DFT results

At the HSE06 level, monoclinic SrPdMnSiGe (No. 5) (remark: doubtful) shows an energy of mixing ΔE_mix (reference states: SrPdMnGe2 and SrPdMnSi2, both in space group I-4m2) of -0.056 meV atom⁻¹.